Relaxed structures from a DFT study of Be on In's site at the In core of the perfect 60° dislocation in InP (F-43m)

They can include metastable forms and reference structures, such as a clean host or a free molecule. Learned potentials proposed many of the starting structures, and made any amorphous part.

Carriers that the clean core traps (288 In and 288 P atoms, charge -1, net moment 1 μB), relaxed in r2SCAN:
576
Lattice="19.6787 -20.5315 -0.9592 23.5939 20.5315 0.4259 0 0 16.707" pbc="T T T"
P 23.929 -3.853 -0.061
In 19.053 -2.975 -0.066
In 26.341 -2.988 -0.053
P 16.712 -3.882 0.04
P 21.709 -7.259 0.124
P 29.093 -7.184 0.138
In 24.115 -6.41 0.091
P 31.586 -3.553 0.085
P 21.517 -17.531 0.21
In 23.974 -16.657 0.203
P 24.138 -14.089 0.224
In 26.584 -13.254 0.229
P 26.644 -10.668 0.192
In 21.776 -9.819 0.2
In 29.079 -9.795 0.216
In 16.908 -6.42 0.208
In 31.52 -6.203 0.19
P 11.421 -0.632 0.237
In 16.803 -16.684 0.269
P 16.949 -14.13 0.337
In 19.342 -13.243 0.263
P 19.377 -10.687 0.261
In 14.624 -9.849 0.399
P 14.553 -7.319 0.41
In 34.229 -2.872 0.385
P 12.246 -10.71 0.537
In 12.063 -3.085 0.454
In 9.826 -6.617 0.643
P 42.149 -0.465 0.58
P 35.091 -0.431 0.649
In 37.523 0.419 0.59
P 7.41 -7.33 0.769
P 9.803 -4.128 0.801
P 38.006 2.949 0.769
In 5.356 -2.932 0.931
In 35.856 7.305 0.892
In 33.434 4.076 0.962
P 33.44 6.585 1.009
P 6.041 -0.446 1.14
In 1.323 0.467 1.104
P 31.05 3.305 1.148
In 31.015 10.684 1.113
In 8.573 0.386 1.163
P 9.214 2.9 1.194
In 28.654 7.364 1.208
P 28.613 9.889 1.224
In 31.465 0.804 1.292
In 11.796 3.608 1.278
P 11.774 6.256 1.256
P 26.309 6.419 1.318
In 14.188 7.212 1.322
P 14.207 9.827 1.257
P 21.485 9.811 1.345
In 16.645 10.673 1.325
In 23.884 10.691 1.314
P 23.95 13.249 1.346
P 16.725 13.255 1.322
In 26.343 14.155 1.301
P 16.857 2.954 1.446
In 26.459 3.869 1.367
P 19.115 6.387 1.386
In 21.521 7.249 1.377
In 19.17 14.095 1.364
P 19.401 16.656 1.426
P 26.543 16.705 1.393
In 21.858 17.548 1.434
P 14.922 -0.557 1.467
P 24.109 2.96 1.484
In 19.265 3.822 1.479
In 17.263 0.403 1.633
P 22.155 -0.464 1.73
P 29.3 -0.398 1.717
In 24.521 0.425 1.728
P 20.281 -3.852 2.043
In 22.664 -2.989 2.002
P 27.68 -3.798 2.068
In 15.502 -3.007 2.11
In 30.115 -2.846 2.096
P 25.375 -7.243 2.191
In 20.487 -6.403 2.207
In 27.796 -6.371 2.207
P 17.936 -17.571 2.348
In 20.353 -16.66 2.304
P 20.522 -14.101 2.345
In 22.939 -13.232 2.312
P 22.991 -10.667 2.29
P 30.278 -10.721 2.317
In 25.413 -9.816 2.273
P 18.109 -7.28 2.296
P 32.729 -7.157 2.3
In 15.794 -13.247 2.436
In 18.185 -9.828 2.354
In 35.201 -6.383 2.447
P 15.805 -10.705 2.475
In 13.362 -6.482 2.512
P 13.222 -3.961 2.521
P 35.39 -3.809 2.493
In 11.048 -9.912 2.643
In 37.904 -2.991 2.557
P 11.015 -7.403 2.714
P 38.584 -0.491 2.691
In 41.026 0.43 2.677
In 33.866 0.64 2.677
In 6.285 -6.441 2.876
In 8.775 -3.175 2.918
In 36.91 3.895 2.862
P 6.373 -3.905 3.001
P 34.528 3.108 3.004
P 37.003 6.429 2.961
In 32.248 7.372 3.117
P 2.451 -0.427 3.189
In 4.919 0.464 3.224
P 5.479 2.995 3.25
P 32.217 9.888 3.186
P 9.526 -0.732 3.283
In 7.99 3.798 3.277
In 29.904 4.063 3.254
P 8.105 6.384 3.282
P 29.852 6.579 3.291
In 10.569 7.19 3.331
In 27.442 10.734 3.324
In 13.004 10.752 3.329
In 13.559 0.257 3.431
P 13.138 2.841 3.389
P 15.451 6.37 3.427
In 25.115 7.276 3.409
P 17.862 9.809 3.419
P 25.067 9.829 3.397
In 20.282 10.665 3.434
P 20.363 13.231 3.449
P 27.478 13.271 3.379
In 22.779 14.112 3.442
P 27.632 3.022 3.481
In 15.554 3.782 3.503
P 22.734 6.395 3.47
In 17.875 7.233 3.465
P 23.009 16.669 3.514
In 25.429 17.591 3.494
P 20.517 2.966 3.587
In 22.9 3.839 3.558
P 18.54 -0.459 3.766
P 25.772 -0.455 3.844
In 20.913 0.422 3.783
In 28.105 0.516 3.757
P 23.937 -3.843 4.116
In 19.052 -2.976 4.111
In 26.348 -2.973 4.117
P 16.711 -3.883 4.217
P 21.713 -7.256 4.301
P 29.091 -7.185 4.312
In 24.119 -6.403 4.267
P 31.572 -3.557 4.252
P 21.516 -17.531 4.386
In 16.79 -16.687 4.44
In 23.973 -16.656 4.38
P 24.138 -14.089 4.4
In 26.584 -13.255 4.405
In 19.338 -13.244 4.438
P 19.378 -10.687 4.438
P 26.644 -10.668 4.368
In 21.777 -9.816 4.376
In 29.079 -9.796 4.392
In 16.907 -6.422 4.384
In 31.516 -6.207 4.361
P 11.422 -0.632 4.415
P 16.944 -14.131 4.513
In 14.621 -9.853 4.574
P 14.551 -7.322 4.586
In 12.063 -3.085 4.631
In 34.198 -2.865 4.565
P 12.244 -10.717 4.713
In 37.414 0.434 4.748
In 9.826 -6.617 4.821
P 42.151 -0.469 4.756
P 34.925 -0.372 4.767
P 7.411 -7.33 4.947
P 37.986 2.95 4.938
P 9.803 -4.128 4.979
In 5.356 -2.933 5.109
In 33.452 4.053 5.11
In 35.853 7.296 5.064
P 33.439 6.564 5.183
P 6.043 -0.447 5.317
In 8.574 0.385 5.34
In 1.324 0.467 5.28
P 31.083 3.222 5.319
In 31.016 10.685 5.291
P 9.214 2.9 5.37
P 11.774 6.256 5.432
In 28.653 7.371 5.386
P 14.207 9.828 5.432
P 28.613 9.894 5.405
In 11.796 3.608 5.455
P 26.308 6.427 5.501
In 14.188 7.212 5.497
P 21.486 9.811 5.522
In 16.644 10.673 5.5
In 23.885 10.69 5.491
P 23.95 13.248 5.523
P 16.726 13.256 5.496
In 19.172 14.093 5.539
In 26.343 14.153 5.481
P 14.922 -0.557 5.645
P 16.857 2.954 5.623
In 26.445 3.88 5.562
P 19.115 6.387 5.563
In 21.521 7.248 5.556
P 19.402 16.654 5.601
P 26.544 16.702 5.571
In 21.858 17.545 5.609
P 24.103 2.961 5.664
In 19.266 3.822 5.656
In 17.263 0.402 5.812
P 22.163 -0.462 5.905
P 29.313 -0.416 5.896
In 24.53 0.426 5.893
P 20.283 -3.85 6.219
P 27.681 -3.798 6.243
In 22.666 -2.988 6.178
In 31.412 0.868 6.166
In 15.501 -3.007 6.287
In 30.125 -2.884 6.284
In 25.413 -9.815 6.449
P 25.375 -7.242 6.367
In 20.488 -6.401 6.383
In 27.798 -6.373 6.383
P 17.927 -17.571 6.519
In 20.347 -16.661 6.477
P 20.52 -14.102 6.521
In 22.937 -13.232 6.488
P 22.991 -10.666 6.466
P 30.278 -10.721 6.493
In 18.187 -9.825 6.531
P 18.11 -7.278 6.473
P 32.729 -7.155 6.474
In 15.799 -13.241 6.613
In 35.202 -6.38 6.617
P 15.806 -10.701 6.652
In 13.362 -6.484 6.688
P 13.222 -3.963 6.697
P 35.391 -3.802 6.656
In 37.907 -2.987 6.73
In 11.048 -9.915 6.819
P 38.546 -0.477 6.829
In 41.002 0.431 6.834
P 11.015 -7.406 6.89
In 34.036 0.668 6.958
In 36.937 3.911 7.044
In 6.285 -6.442 7.054
In 8.774 -3.176 7.096
P 37.008 6.441 7.14
P 6.373 -3.907 7.178
P 34.548 3.153 7.189
In 32.259 7.366 7.292
P 2.455 -0.427 7.362
In 4.922 0.465 7.4
P 5.48 2.996 7.425
In 29.918 4.064 7.418
P 32.218 9.882 7.361
P 9.525 -0.734 7.46
In 7.99 3.799 7.454
P 8.105 6.384 7.458
P 29.861 6.572 7.46
In 10.57 7.19 7.507
In 27.443 10.729 7.508
In 13.004 10.753 7.505
In 13.557 0.256 7.607
P 13.137 2.84 7.566
P 15.45 6.369 7.602
P 22.734 6.394 7.649
In 17.874 7.232 7.641
In 25.114 7.28 7.592
P 17.861 9.808 7.594
P 25.066 9.831 7.577
In 20.281 10.665 7.61
P 20.363 13.23 7.625
P 27.479 13.267 7.559
In 22.779 14.112 7.619
P 27.646 3.015 7.656
In 15.553 3.782 7.679
In 22.899 3.839 7.741
P 23.01 16.668 7.69
In 25.429 17.593 7.669
P 20.517 2.966 7.765
P 18.544 -0.458 7.942
P 25.763 -0.468 8.02
In 20.919 0.423 7.959
In 28.085 0.502 7.954
P 23.937 -3.845 8.293
In 19.053 -2.975 8.287
In 26.35 -2.985 8.299
In 24.119 -6.405 8.444
P 16.712 -3.883 8.393
P 31.58 -3.564 8.439
P 26.644 -10.668 8.544
P 21.713 -7.255 8.478
P 29.092 -7.185 8.489
In 31.52 -6.217 8.541
P 21.514 -17.531 8.559
In 16.8 -16.684 8.62
In 23.972 -16.656 8.554
P 24.137 -14.089 8.576
In 26.584 -13.255 8.581
In 19.341 -13.242 8.616
P 19.378 -10.686 8.615
In 21.777 -9.816 8.553
In 29.079 -9.798 8.569
In 16.907 -6.421 8.561
P 11.421 -0.634 8.591
P 16.947 -14.129 8.691
In 34.212 -2.889 8.743
In 14.621 -9.853 8.752
P 14.552 -7.323 8.763
In 12.062 -3.088 8.807
P 12.243 -10.718 8.891
P 42.144 -0.465 8.912
In 37.482 0.432 8.942
In 9.825 -6.62 8.997
P 35.017 -0.416 9.001
P 7.41 -7.336 9.124
P 37.997 2.956 9.122
P 9.803 -4.131 9.155
In 35.853 7.295 9.246
In 5.356 -2.931 9.285
In 33.444 4.053 9.308
In 1.32 0.468 9.448
P 33.438 6.563 9.366
P 6.043 -0.446 9.493
In 8.574 0.386 9.517
P 9.214 2.9 9.547
P 31.082 3.195 9.494
In 31.016 10.677 9.468
In 11.796 3.608 9.632
P 11.773 6.256 9.609
In 28.665 7.343 9.571
P 14.207 9.828 9.608
P 28.618 9.872 9.582
In 26.46 3.873 9.745
P 19.113 6.387 9.739
P 26.311 6.42 9.677
In 14.188 7.212 9.674
In 21.517 7.249 9.732
P 21.483 9.811 9.699
In 16.644 10.673 9.674
In 23.881 10.692 9.669
P 23.949 13.249 9.701
P 16.725 13.256 9.668
In 19.171 14.095 9.713
In 26.341 14.158 9.655
P 26.542 16.706 9.746
P 14.92 -0.559 9.82
P 16.855 2.954 9.799
P 24.113 2.959 9.841
In 19.263 3.822 9.833
P 19.402 16.657 9.772
In 21.859 17.547 9.784
In 17.261 0.402 9.985
P 22.168 -0.461 10.081
P 29.325 -0.418 10.082
In 24.537 0.426 10.079
P 20.284 -3.849 10.396
P 27.683 -3.8 10.425
In 22.667 -2.988 10.356
In 31.442 0.841 10.369
P 25.375 -7.242 10.545
In 15.501 -3.008 10.463
In 30.127 -2.889 10.469
P 22.992 -10.665 10.643
In 25.414 -9.815 10.626
P 18.11 -7.277 10.65
In 20.488 -6.4 10.56
In 27.799 -6.376 10.562
P 17.938 -17.568 10.698
In 20.354 -16.659 10.655
P 20.523 -14.1 10.698
In 22.94 -13.231 10.665
P 30.277 -10.722 10.67
In 18.187 -9.825 10.708
P 32.729 -7.161 10.654
In 15.8 -13.24 10.791
P 15.806 -10.701 10.829
In 35.204 -6.392 10.795
P 35.398 -3.818 10.836
In 13.36 -6.485 10.865
P 13.222 -3.964 10.874
In 37.913 -2.994 10.908
In 11.046 -9.917 10.997
P 38.598 -0.493 11.012
In 41.039 0.431 11.013
P 11.014 -7.408 11.068
In 34.067 0.668 11.14
In 6.284 -6.441 11.228
In 36.938 3.913 11.228
In 8.774 -3.175 11.271
P 37.009 6.442 11.321
P 6.372 -3.906 11.354
P 34.549 3.155 11.379
P 2.45 -0.424 11.534
In 32.255 7.361 11.477
P 32.217 9.877 11.54
P 9.525 -0.733 11.637
In 4.918 0.465 11.574
P 5.479 2.996 11.601
In 7.989 3.798 11.63
In 29.945 4.012 11.638
P 8.104 6.383 11.634
P 29.87 6.532 11.644
P 13.137 2.84 11.743
In 10.569 7.189 11.684
In 13.004 10.748 11.682
In 27.439 10.736 11.671
P 27.477 13.272 11.73
In 13.558 0.256 11.784
P 27.652 3.003 11.839
P 15.45 6.37 11.78
P 22.731 6.394 11.823
In 17.873 7.233 11.818
In 25.112 7.276 11.767
P 17.86 9.809 11.77
P 25.065 9.829 11.751
In 20.28 10.666 11.787
P 20.361 13.232 11.8
In 22.778 14.114 11.795
In 25.429 17.594 11.846
P 20.516 2.966 11.939
In 15.553 3.782 11.856
In 22.899 3.838 11.913
P 23.009 16.671 11.865
P 18.538 -0.46 12.115
In 20.911 0.422 12.129
P 25.775 -0.465 12.2
In 28.11 0.492 12.156
P 23.937 -3.845 12.47
In 19.052 -2.977 12.464
In 26.35 -2.984 12.48
In 24.119 -6.405 12.622
P 16.711 -3.884 12.57
P 31.579 -3.569 12.619
P 21.519 -17.53 12.738
In 23.975 -16.656 12.732
P 26.644 -10.669 12.721
In 21.778 -9.816 12.73
In 29.079 -9.799 12.746
P 21.713 -7.255 12.654
P 29.091 -7.188 12.668
In 16.905 -6.423 12.738
In 31.519 -6.219 12.72
In 16.806 -16.683 12.798
P 24.138 -14.089 12.753
In 26.584 -13.255 12.758
In 19.344 -13.242 12.793
P 19.379 -10.685 12.791
P 11.421 -0.633 12.768
P 16.95 -14.128 12.868
In 14.618 -9.856 12.929
P 14.55 -7.325 12.94
In 34.211 -2.902 12.919
In 12.063 -3.086 12.984
P 12.241 -10.723 13.069
P 42.16 -0.467 13.097
P 35.071 -0.446 13.149
In 37.524 0.428 13.112
In 9.826 -6.618 13.173
P 7.41 -7.33 13.299
P 9.803 -4.129 13.331
P 38.004 2.956 13.3
In 35.846 7.288 13.427
In 5.355 -2.931 13.461
In 33.42 4.032 13.501
P 33.433 6.548 13.547
In 1.33 0.468 13.628
In 31.014 10.684 13.642
P 6.039 -0.445 13.669
In 8.571 0.385 13.693
P 9.213 2.9 13.723
P 31.091 3.111 13.718
In 28.65 7.368 13.722
P 28.612 9.891 13.745
In 11.795 3.608 13.808
P 11.773 6.255 13.786
P 26.309 6.415 13.848
P 14.207 9.827 13.787
In 23.882 10.692 13.844
P 16.726 13.252 13.848
In 26.341 14.156 13.832
In 26.459 3.865 13.925
P 19.114 6.388 13.916
In 14.187 7.211 13.852
In 21.519 7.249 13.909
P 21.484 9.812 13.875
In 16.645 10.67 13.853
P 23.948 13.251 13.877
In 19.171 14.092 13.892
P 26.542 16.706 13.924
P 14.922 -0.557 13.997
P 16.856 2.954 13.976
P 24.107 2.96 14.013
In 19.265 3.822 14.009
P 19.406 16.653 13.952
In 21.862 17.547 13.962
In 17.263 0.403 14.163
In 24.515 0.424 14.242
P 22.151 -0.466 14.25
P 29.339 -0.418 14.274
In 22.664 -2.99 14.533
P 20.281 -3.852 14.572
P 27.68 -3.804 14.603
In 15.502 -3.007 14.64
In 30.123 -2.879 14.646
P 25.373 -7.245 14.722
In 20.487 -6.402 14.736
In 27.796 -6.377 14.74
In 20.356 -16.659 14.833
In 22.94 -13.232 14.842
P 22.991 -10.667 14.82
P 30.277 -10.722 14.848
In 25.413 -9.817 14.803
P 18.109 -7.278 14.826
P 32.728 -7.159 14.834
In 31.442 0.805 14.84
P 17.94 -17.568 14.877
P 20.524 -14.101 14.875
In 18.187 -9.826 14.884
In 15.801 -13.241 14.967
P 15.806 -10.701 15.005
In 13.362 -6.482 15.042
In 35.203 -6.392 14.974
P 35.4 -3.82 15.014
P 13.222 -3.961 15.051
In 37.914 -2.991 15.084
In 11.048 -9.912 15.172
P 11.015 -7.403 15.244
P 38.61 -0.494 15.197
In 41.045 0.431 15.193
In 34.158 0.639 15.283
In 6.284 -6.441 15.406
In 8.774 -3.175 15.448
In 36.938 3.909 15.407
P 6.372 -3.905 15.531
P 37.012 6.44 15.497
P 34.553 3.145 15.56
In 32.247 7.373 15.645
P 2.45 -0.425 15.718
P 32.217 9.889 15.714
P 9.524 -0.733 15.813
In 4.919 0.465 15.754
P 5.479 2.996 15.779
In 7.99 3.798 15.807
In 29.918 4.09 15.754
P 8.105 6.384 15.812
P 29.845 6.597 15.801
P 13.138 2.84 15.919
In 10.569 7.19 15.862
In 25.116 7.277 15.939
P 17.861 9.809 15.949
P 25.066 9.83 15.926
In 27.442 10.73 15.851
In 13.004 10.75 15.861
P 27.478 13.269 15.907
In 13.558 0.257 15.961
P 27.659 2.99 16.005
In 15.554 3.782 16.033
P 15.451 6.37 15.957
P 22.735 6.394 16
In 17.874 7.233 15.995
In 20.281 10.666 15.964
P 20.362 13.232 15.98
In 22.778 14.114 15.973
P 23.008 16.671 16.045
In 25.428 17.594 16.024
P 20.516 2.966 16.116
In 22.898 3.837 16.09
P 18.542 -0.458 16.294
In 20.916 0.422 16.31
In 28.045 0.451 16.304
P 25.714 -0.481 16.367
